Relaxed structures from a DFT study of W on Si's site at the C core of the Frank partial of vacancy type in SiC (P63mc)

They can include metastable forms and reference structures, such as a clean host or a free molecule. Learned potentials proposed many of the starting structures, and made any amorphous part.

The defect in the dipole's cell (C360Si359W, charge -2), relaxed in r2SCAN:
720
Lattice="15.9459 -19.0004 0.0069 16.0182 19.0004 0.1043 0 0 12.3107" pbc="T T T"
C 15.937 -9.072 0.032
C 21.252 -8.981 0.05
Si 19.473 -8.424 0.047
C 14.194 -6.488 0.049
C 9.031 3.008 0.042
C 19.478 -6.538 0.068
Si 15.978 -5.925 0.065
Si 21.234 -5.854 0.071
C 16.023 -4.055 0.097
C 21.248 -3.992 0.088
C 10.703 -3.726 0.064
Si 17.787 -3.431 0.1
Si 12.531 -3.326 0.1
C 17.858 -1.56 0.132
Si 16.116 -0.931 0.146
Si 21.348 -0.904 0.13
C 14.287 3.415 0.144
C 19.487 3.42 0.134
Si 10.745 3.8 0.118
Si 21.25 3.975 0.127
Si 16.027 4.057 0.135
C 10.709 5.651 0.098
Si 7.127 5.78 0.055
C 21.277 5.841 0.1
C 16.01 5.932 0.111
Si 12.466 6.396 0.104
Si 17.771 6.567 0.105
C 7.13 7.685 0.056
C 12.476 8.272 0.088
C 17.769 8.459 0.086
Si 10.666 8.7 0.079
Si 15.994 9.079 0.086
C 12.642 -1.495 0.182
Si 10.909 -0.84 0.239
C 16.101 0.934 0.169
C 21.25 0.919 0.236
Si 9.056 1.151 0.225
Si 19.524 1.548 0.181
Si 14.364 1.553 0.189
C 10.936 0.945 0.283
W 6.842 0.36 1.203
C 7.993 -3.373 1.426
Si 4.477 -2.284 1.44
C 4.517 -0.373 1.395
Si 0.806 0.319 1.444
C 25.278 0.462 1.433
C 16.796 -16.753 1.484
C 18.629 -14.194 1.527
C 13.241 -14.039 1.511
Si 15.039 -13.491 1.521
C 15.048 -11.57 1.547
C 9.734 -11.108 1.525
Si 13.29 -10.826 1.541
C 7.945 -8.404 1.508
Si 11.515 -8.156 1.543
C 6.159 -5.702 1.486
Si 7.968 -5.262 1.471
C 2.635 -2.913 1.46
Si 27.191 0.526 1.525
C 6.39 2.483 1.506
Si 2.684 2.876 1.483
Si 20.415 -13.499 1.55
C 20.405 -11.568 1.573
Si 18.611 -10.988 1.563
C 18.598 -9.088 1.58
C 13.269 -8.934 1.557
C 23.926 -8.729 1.599
Si 16.83 -8.452 1.577
Si 22.119 -8.292 1.594
C 16.842 -6.563 1.6
C 22.116 -6.426 1.607
C 11.519 -6.275 1.56
Si 18.607 -5.929 1.609
Si 13.335 -5.831 1.589
Si 23.865 -5.698 1.602
C 18.64 -4.058 1.633
C 13.388 -3.981 1.631
C 23.84 -3.882 1.602
Si 15.17 -3.412 1.64
Si 20.392 -3.396 1.633
Si 9.81 -3.05 1.615
Si 25.491 -2.959 1.599
C 29.113 -2.93 1.581
Si 24.221 -1.083 1.563
C 30.904 -0.306 1.56
C 27.375 2.519 1.581
Si 29.194 3.022 1.591
Si 8.064 3.377 1.588
Si 23.88 3.786 1.588
C 8.059 5.281 1.606
C 23.936 5.638 1.6
C 13.373 5.85 1.649
C 18.64 5.928 1.647
Si 25.757 5.993 1.612
Si 9.789 6.132 1.631
Si 15.126 6.539 1.647
Si 20.417 6.496 1.637
C 9.805 8.011 1.62
Si 7.987 8.394 1.6
C 15.125 8.426 1.629
C 20.418 8.38 1.621
Si 23.995 8.708 1.615
Si 13.333 8.952 1.625
Si 18.657 9.069 1.622
C 13.322 10.85 1.608
C 18.641 10.965 1.606
Si 11.513 11.313 1.602
Si 22.2 11.396 1.607
Si 16.86 11.632 1.606
C 11.497 13.226 1.593
C 16.842 13.551 1.59
Si 13.22 14.096 1.589
Si 18.64 14.171 1.586
Si 14.978 16.757 1.57
C 15.253 -1.548 1.681
C 20.48 -1.54 1.664
Si 13.519 -0.909 1.707
Si 18.721 -0.932 1.673
C 13.524 0.934 1.73
C 18.674 0.93 1.713
Si 16.941 1.563 1.704
C 11.67 3.339 1.679
C 16.889 3.44 1.676
C 22.093 3.353 1.669
Si 13.401 3.996 1.677
Si 18.639 4.051 1.67
C 9.892 -1.225 1.802
Si 11.771 1.517 1.772
Si 22.175 1.497 1.805
C 8.635 -0.291 2.252
C 7.308 -0.793 2.807
Si 3.593 0.29 2.913
Si 24.468 1.265 2.932
C 14.05 -16.693 3.021
Si 15.884 -16.102 3.026
Si 8.847 -7.87 3.048
C 8.832 -5.978 3.032
Si 5.294 -4.986 3.019
C 5.317 -3.069 2.991
Si 7.145 -2.646 2.954
C 1.722 -0.328 2.978
C 3.605 2.24 3.01
Si 5.418 2.955 3.03
C 15.922 -14.172 3.056
Si 17.722 -13.555 3.068
Si 12.387 -13.303 3.054
C 17.723 -11.632 3.096
C 12.389 -11.388 3.076
Si 15.947 -10.969 3.091
Si 21.267 -10.87 3.122
Si 10.64 -10.58 3.067
C 15.937 -9.072 3.109
C 21.253 -8.982 3.129
C 10.603 -8.69 3.076
Si 14.179 -8.367 3.102
Si 19.473 -8.425 3.125
Si 24.801 -8.026 3.14
C 14.194 -6.488 3.125
C 19.479 -6.538 3.145
C 24.801 -6.157 3.141
Si 15.978 -5.926 3.141
Si 21.235 -5.855 3.149
Si 10.658 -5.59 3.102
Si 26.522 -5.252 3.139
Si 22.988 -3.305 3.141
C 26.491 -3.326 3.136
Si 28.161 -2.324 3.117
C 23.148 -1.414 3.125
C 28.074 -0.27 3.079
Si 29.968 0.353 3.098
C 24.705 3.093 3.11
Si 26.546 3.316 3.127
C 5.386 4.915 3.092
C 26.608 5.243 3.149
Si 7.128 5.771 3.133
Si 23.077 6.315 3.147
C 7.13 7.679 3.139
C 10.666 10.578 3.143
C 21.301 10.828 3.148
C 15.975 10.98 3.148
Si 14.177 11.558 3.144
Si 19.533 11.57 3.145
C 14.149 13.497 3.13
C 19.514 13.479 3.129
Si 15.931 14.188 3.126
C 15.906 16.115 3.111
Si 17.734 16.749 3.095
C 16.023 -4.056 3.172
C 21.249 -3.992 3.165
C 10.704 -3.732 3.152
Si 17.787 -3.432 3.176
Si 12.537 -3.34 3.176
C 17.858 -1.56 3.208
C 12.664 -1.512 3.25
Si 16.116 -0.931 3.218
Si 21.348 -0.904 3.207
C 16.1 0.933 3.241
C 8.991 2.875 3.163
C 14.285 3.414 3.22
C 19.487 3.42 3.212
Si 10.727 3.758 3.207
Si 21.25 3.975 3.205
Si 16.026 4.056 3.212
C 10.694 5.621 3.179
C 21.276 5.84 3.177
C 16.009 5.931 3.189
Si 12.459 6.383 3.184
Si 17.771 6.566 3.183
C 23.077 8.191 3.153
C 12.472 8.263 3.167
C 17.769 8.459 3.165
Si 10.664 8.698 3.158
Si 21.321 8.94 3.158
Si 15.994 9.078 3.165
Si 10.944 -0.878 3.294
C 11.003 0.913 3.34
C 21.251 0.919 3.313
Si 19.525 1.548 3.257
Si 14.362 1.553 3.255
Si 9.18 1.017 3.454
Si 6.312 0.175 4.325
C 7.994 -3.38 4.521
C 2.621 -2.916 4.538
Si 4.448 -2.334 4.511
C 4.474 -0.383 4.451
Si 0.796 0.319 4.519
C 25.277 0.462 4.511
C 16.793 -16.754 4.561
C 18.626 -14.196 4.604
C 13.241 -14.04 4.589
Si 15.039 -13.491 4.599
Si 20.411 -13.499 4.63
C 15.047 -11.571 4.624
C 9.734 -11.108 4.603
Si 18.61 -10.988 4.642
Si 13.29 -10.827 4.619
C 13.269 -8.935 4.635
C 7.945 -8.405 4.588
Si 11.516 -8.158 4.622
C 11.521 -6.278 4.639
C 6.159 -5.703 4.565
Si 7.97 -5.266 4.562
Si 24.22 -1.083 4.641
C 30.899 -0.307 4.64
Si 27.191 0.526 4.603
C 6.347 2.289 4.555
Si 2.678 2.874 4.552
Si 14.975 16.756 4.647
C 20.402 -11.57 4.655
C 18.598 -9.088 4.658
C 23.927 -8.733 4.678
Si 16.83 -8.453 4.654
Si 22.12 -8.294 4.672
C 16.842 -6.564 4.677
C 22.117 -6.427 4.685
Si 18.608 -5.93 4.686
Si 13.337 -5.835 4.667
Si 23.865 -5.698 4.68
C 18.641 -4.059 4.71
C 13.393 -3.985 4.708
C 23.84 -3.882 4.68
Si 15.175 -3.415 4.716
Si 20.392 -3.396 4.71
Si 9.805 -3.026 4.689
Si 25.491 -2.959 4.676
C 29.112 -2.931 4.66
C 20.48 -1.54 4.741
Si 18.722 -0.932 4.748
C 27.374 2.519 4.659
Si 29.194 3.022 4.668
Si 8.039 3.31 4.683
C 22.093 3.352 4.746
Si 23.88 3.785 4.666
Si 18.639 4.05 4.748
C 8.035 5.229 4.682
C 23.936 5.637 4.678
C 13.371 5.846 4.727
C 18.639 5.927 4.725
Si 25.757 5.992 4.69
Si 9.78 6.108 4.71
Si 15.125 6.537 4.725
Si 20.417 6.496 4.715
C 9.8 7.994 4.698
Si 7.985 8.389 4.678
C 15.124 8.424 4.707
C 20.417 8.379 4.701
Si 23.995 8.707 4.694
Si 13.331 8.948 4.703
Si 18.656 9.068 4.702
C 13.321 10.847 4.686
C 18.64 10.964 4.689
Si 11.513 11.311 4.68
Si 22.199 11.394 4.687
Si 16.858 11.629 4.685
C 11.497 13.225 4.672
C 16.838 13.549 4.67
Si 13.219 14.095 4.667
Si 18.635 14.162 4.663
C 15.262 -1.551 4.756
Si 13.531 -0.915 4.78
C 13.544 0.928 4.806
C 18.673 0.929 4.789
Si 16.941 1.562 4.778
C 11.672 3.325 4.758
C 16.888 3.439 4.752
Si 13.403 3.992 4.754
C 9.923 -1.186 4.873
Si 11.801 1.507 4.851
Si 22.174 1.496 4.883
C 8.742 -0.071 5.14
C 7.268 -0.571 5.713
Si 7.177 -2.531 5.997
Si 3.564 0.294 6.013
Si 24.468 1.265 6.01
C 14.05 -16.693 6.099
Si 15.883 -16.102 6.104
C 15.921 -14.173 6.134
Si 17.72 -13.557 6.145
Si 12.387 -13.303 6.132
Si 10.64 -10.581 6.145
Si 8.849 -7.87 6.128
C 8.837 -5.976 6.111
Si 5.313 -4.964 6.095
C 5.343 -3.022 6.063
C 1.719 -0.33 6.053
C 3.592 2.232 6.088
Si 5.409 2.907 6.106
C 17.721 -11.634 6.174
C 12.389 -11.388 6.154
Si 15.947 -10.97 6.168
Si 21.267 -10.874 6.198
C 15.938 -9.073 6.187
C 21.254 -8.985 6.207
C 10.604 -8.691 6.154
Si 14.18 -8.368 6.18
Si 19.474 -8.427 6.203
Si 24.801 -8.027 6.217
C 14.197 -6.49 6.203
C 19.479 -6.539 6.223
C 24.801 -6.158 6.218
Si 15.98 -5.927 6.219
Si 21.235 -5.855 6.226
Si 10.662 -5.583 6.176
Si 26.522 -5.252 6.217
C 16.027 -4.057 6.249
C 21.248 -3.992 6.243
C 10.707 -3.719 6.22
Si 22.987 -3.305 6.219
C 26.491 -3.326 6.213
Si 28.161 -2.325 6.195
C 23.147 -1.414 6.203
C 28.073 -0.27 6.157
Si 29.967 0.353 6.177
C 24.705 3.093 6.188
Si 26.546 3.316 6.205
C 5.388 4.88 6.157
C 26.608 5.243 6.227
Si 7.122 5.755 6.209
Si 23.077 6.315 6.225
C 7.13 7.666 6.212
C 23.077 8.191 6.231
C 12.47 8.26 6.245
C 17.768 8.458 6.244
Si 10.662 8.692 6.235
Si 21.322 8.942 6.237
Si 15.993 9.078 6.243
C 10.666 10.574 6.219
C 21.303 10.831 6.228
C 15.975 10.98 6.227
Si 14.176 11.557 6.222
Si 19.539 11.576 6.223
C 14.148 13.497 6.208
C 19.527 13.495 6.206
Si 15.93 14.188 6.205
C 15.904 16.115 6.19
Si 17.729 16.745 6.178
Si 17.789 -3.432 6.254
Si 12.544 -3.338 6.25
C 17.863 -1.562 6.284
C 12.681 -1.512 6.325
Si 16.124 -0.932 6.294
Si 21.347 -0.904 6.285
C 16.108 0.932 6.319
Si 19.523 1.547 6.335
Si 14.374 1.552 6.335
C 8.987 2.873 6.255
C 14.287 3.413 6.297
C 19.486 3.419 6.289
Si 10.73 3.752 6.288
Si 21.25 3.974 6.282
Si 16.027 4.056 6.289
C 10.691 5.613 6.257
C 21.276 5.84 6.255
C 16.009 5.93 6.266
Si 12.458 6.381 6.262
Si 17.771 6.566 6.261
Si 10.968 -0.868 6.371
C 11.035 0.922 6.424
C 21.248 0.919 6.391
Si 9.216 1.029 6.54
Si 6.354 0.22 7.381
C 4.494 -0.364 7.52
C 16.792 -16.755 7.64
C 6.168 -5.688 7.641
Si 7.974 -5.239 7.628
C 8.003 -3.333 7.575
C 2.631 -2.908 7.615
Si 4.461 -2.314 7.59
Si 0.798 0.32 7.603
C 25.277 0.462 7.589
C 6.353 2.289 7.639
Si 2.675 2.873 7.637
C 18.625 -14.2 7.682
C 13.241 -14.04 7.667
Si 15.038 -13.491 7.677
Si 20.413 -13.515 7.704
C 15.047 -11.571 7.702
C 20.405 -11.58 7.728
C 9.733 -11.108 7.681
Si 18.611 -10.993 7.718
Si 13.29 -10.827 7.697
C 18.599 -9.091 7.736
C 13.27 -8.934 7.713
Si 16.831 -8.453 7.732
C 7.945 -8.404 7.664
Si 22.12 -8.293 7.749
Si 11.517 -8.156 7.697
C 11.524 -6.276 7.712
Si 13.34 -5.834 7.744
C 29.113 -2.931 7.738
Si 24.22 -1.083 7.718
C 30.902 -0.307 7.718
Si 27.191 0.526 7.681
C 27.375 2.519 7.737
Si 29.194 3.022 7.747
Si 23.88 3.786 7.743
C 11.497 13.225 7.749
C 16.843 13.553 7.747
Si 13.219 14.096 7.745
Si 18.642 14.169 7.741
Si 14.976 16.756 7.727
C 23.927 -8.733 7.753
C 16.842 -6.564 7.756
C 22.117 -6.427 7.763
Si 18.607 -5.929 7.764
Si 23.865 -5.698 7.757
C 18.64 -4.058 7.789
C 13.398 -3.986 7.783
C 23.84 -3.882 7.758
Si 15.179 -3.415 7.793
Si 20.391 -3.396 7.788
Si 9.82 -3.017 7.761
Si 25.491 -2.959 7.754
C 15.274 -1.552 7.832
C 20.479 -1.54 7.82
Si 18.72 -0.933 7.829
Si 8.038 3.317 7.77
C 11.678 3.329 7.837
C 16.889 3.439 7.831
C 22.093 3.352 7.824
Si 13.407 3.994 7.832
Si 18.639 4.05 7.825
C 8.031 5.232 7.761
C 23.936 5.637 7.755
C 13.373 5.847 7.805
C 18.64 5.927 7.802
Si 25.757 5.992 7.768
Si 9.779 6.108 7.788
Si 15.126 6.538 7.802
Si 20.417 6.496 7.793
C 9.799 7.993 7.775
Si 7.984 8.39 7.752
C 15.124 8.425 7.784
C 20.417 8.38 7.778
Si 23.994 8.708 7.771
Si 13.331 8.948 7.78
Si 18.657 9.071 7.779
C 13.321 10.847 7.763
C 18.643 10.97 7.766
Si 11.513 11.311 7.757
Si 22.204 11.402 7.763
Si 16.86 11.632 7.762
C 9.953 -1.182 7.94
Si 13.549 -0.914 7.856
C 13.561 0.929 7.886
C 18.672 0.929 7.869
Si 11.825 1.513 7.935
Si 16.94 1.561 7.86
Si 22.173 1.496 7.96
C 8.76 -0.076 8.165
C 7.293 -0.57 8.747
C 5.355 -3.012 9.137
Si 7.191 -2.518 9.069
C 1.732 -0.327 9.131
Si 3.583 0.299 9.101
Si 24.468 1.265 9.088
C 14.051 -16.693 9.178
Si 15.884 -16.102 9.186
C 15.922 -14.173 9.212
Si 17.721 -13.557 9.225
Si 12.387 -13.303 9.21
C 12.389 -11.388 9.231
Si 15.947 -10.969 9.246
Si 10.64 -10.579 9.222
C 10.604 -8.688 9.23
Si 8.85 -7.865 9.201
C 8.839 -5.969 9.179
Si 10.665 -5.582 9.249
Si 5.319 -4.955 9.174
C 28.074 -0.27 9.235
C 3.599 2.235 9.171
Si 5.416 2.907 9.196
C 5.39 4.881 9.236
C 17.722 -11.634 9.251
Si 21.265 -10.868 9.272
C 15.938 -9.072 9.265
C 21.252 -8.981 9.282
Si 14.18 -8.366 9.258
Si 19.473 -8.425 9.28
Si 24.8 -8.026 9.294
C 14.195 -6.487 9.283
C 19.478 -6.538 9.301
C 24.801 -6.157 9.295
Si 15.979 -5.925 9.298
Si 21.234 -5.855 9.304
Si 26.521 -5.252 9.294
C 16.024 -4.055 9.33
C 21.248 -3.992 9.321
C 10.717 -3.722 9.29
Si 17.788 -3.432 9.333
Si 12.551 -3.338 9.325
Si 22.987 -3.304 9.296
C 26.491 -3.326 9.291
Si 28.162 -2.324 9.273
C 23.147 -1.414 9.281
Si 29.969 0.353 9.257
C 8.99 2.874 9.328
C 24.705 3.093 9.266
Si 26.546 3.317 9.283
C 26.608 5.243 9.304
C 10.691 5.617 9.334
Si 7.116 5.775 9.282
C 21.276 5.84 9.333
C 16.011 5.931 9.343
Si 23.076 6.315 9.302
Si 12.46 6.383 9.339
Si 17.772 6.567 9.338
C 7.126 7.68 9.284
C 23.077 8.191 9.308
C 12.47 8.262 9.322
C 17.769 8.46 9.321
Si 10.662 8.696 9.311
Si 21.323 8.945 9.313
Si 15.994 9.079 9.32
C 10.666 10.576 9.296
C 21.305 10.836 9.304
C 15.976 10.982 9.304
Si 14.178 11.559 9.299
Si 19.541 11.581 9.301
C 14.15 13.499 9.285
C 19.533 13.501 9.284
Si 15.933 14.19 9.283
C 15.91 16.117 9.267
Si 17.737 16.749 9.259
C 17.859 -1.561 9.366
C 12.704 -1.514 9.394
Si 11.004 -0.867 9.437
Si 16.118 -0.932 9.379
Si 21.347 -0.904 9.363
C 16.103 0.932 9.404
Si 19.523 1.547 9.414
Si 14.368 1.551 9.424
C 14.29 3.413 9.375
C 19.486 3.419 9.367
Si 10.735 3.755 9.367
Si 21.25 3.975 9.36
Si 16.029 4.056 9.367
C 11.046 0.924 9.493
C 21.249 0.919 9.469
Si 9.229 1.023 9.576
Si 6.377 0.207 10.477
C 8.02 -3.35 10.641
C 4.518 -0.366 10.603
C 16.797 -16.753 10.718
C 13.241 -14.039 10.745
C 7.946 -8.402 10.739
C 6.17 -5.686 10.718
Si 7.98 -5.245 10.701
C 2.639 -2.904 10.693
Si 4.473 -2.31 10.672
Si 0.808 0.321 10.685
C 25.278 0.462 10.666
C 6.372 2.303 10.738
Si 2.683 2.873 10.723
C 18.628 -14.197 10.759
Si 15.039 -13.491 10.755
Si 20.413 -13.5 10.78
C 15.047 -11.57 10.78
C 20.404 -11.569 10.801
C 9.734 -11.107 10.758
Si 18.61 -10.988 10.795
Si 13.29 -10.826 10.774
C 18.598 -9.088 10.813
C 13.269 -8.933 10.79
C 23.926 -8.729 10.831
Si 16.83 -8.452 10.81
Si 22.118 -8.291 10.827
Si 11.516 -8.155 10.775
C 16.841 -6.563 10.834
C 22.116 -6.426 10.84
C 11.521 -6.275 10.791
Si 18.607 -5.929 10.842
Si 13.336 -5.83 10.825
Si 23.865 -5.698 10.835
C 23.84 -3.882 10.835
Si 9.835 -3.023 10.829
Si 25.491 -2.959 10.832
C 29.114 -2.93 10.815
Si 24.22 -1.083 10.796
C 30.905 -0.305 10.794
Si 27.191 0.527 10.759
C 27.375 2.519 10.814
Si 29.194 3.022 10.825
Si 8.048 3.371 10.834
Si 23.88 3.786 10.821
C 8.026 5.272 10.823
C 23.936 5.638 10.833
Si 25.757 5.993 10.846
Si 7.984 8.394 10.829
Si 23.995 8.709 10.848
C 13.322 10.851 10.839
C 18.643 10.971 10.842
Si 11.513 11.313 10.834
Si 22.204 11.404 10.841
Si 16.861 11.634 10.839
C 11.497 13.226 10.826
C 16.846 13.555 10.824
Si 13.22 14.097 10.822
Si 18.645 14.173 10.82
Si 14.979 16.758 10.805
C 18.64 -4.058 10.867
C 13.39 -3.979 10.868
Si 15.172 -3.413 10.875
Si 20.391 -3.396 10.866
C 15.257 -1.549 10.919
C 20.479 -1.54 10.898
Si 18.72 -0.932 10.907
C 18.673 0.93 10.947
Si 16.941 1.562 10.94
C 11.684 3.334 10.913
C 16.889 3.44 10.91
C 22.093 3.352 10.902
Si 13.41 3.995 10.909
Si 18.639 4.05 10.904
C 13.376 5.849 10.881
C 18.64 5.927 10.88
Si 9.782 6.124 10.864
Si 15.128 6.539 10.878
Si 20.417 6.497 10.87
C 9.8 8.005 10.85
C 15.125 8.426 10.861
C 20.418 8.381 10.854
Si 13.333 8.952 10.857
Si 18.657 9.072 10.856
C 10.002 -1.193 10.981
Si 13.523 -0.912 10.951
C 13.535 0.931 10.976
Si 11.787 1.513 11.034
Si 22.174 1.496 11.038
C 8.833 -0.126 11.142
C 7.45 -0.633 11.742
Si 7.202 -2.547 12.136
C 5.361 -3.012 12.216
C 1.738 -0.324 12.207
Si 3.629 0.295 12.211
Si 24.469 1.265 12.165
C 14.051 -16.692 12.255
Si 15.886 -16.101 12.262
C 15.923 -14.172 12.289
Si 17.723 -13.555 12.302
Si 12.387 -13.303 12.288
C 17.723 -11.632 12.328
C 12.389 -11.388 12.309
Si 15.947 -10.969 12.323
Si 10.64 -10.579 12.3
C 10.604 -8.689 12.308
Si 14.179 -8.366 12.336
Si 8.848 -7.868 12.279
C 8.834 -5.975 12.259
Si 10.659 -5.585 12.329
Si 5.318 -4.953 12.252
C 28.075 -0.27 12.312
Si 29.97 0.353 12.333
C 3.611 2.243 12.253
Si 5.422 2.947 12.285
C 24.705 3.093 12.344
C 5.388 4.915 12.306
C 15.91 16.118 12.344
Si 17.742 16.754 12.338
Si 21.266 -10.868 12.351
Si 24.801 -8.025 12.373
C 24.801 -6.156 12.373
Si 26.522 -5.252 12.372
Si 22.988 -3.305 12.374
C 26.491 -3.326 12.368
Si 28.162 -2.324 12.35
C 23.148 -1.414 12.358
Si 26.546 3.317 12.36
C 26.608 5.243 12.382
Si 23.077 6.316 12.38
C 23.077 8.192 12.385
Si 21.322 8.943 12.39
C 10.666 10.58 12.373
C 21.304 10.832 12.379
C 15.976 10.982 12.38
Si 14.177 11.56 12.377
Si 19.541 11.58 12.378
C 14.15 13.499 12.362
C 19.532 13.5 12.361
Si 15.933 14.191 12.36
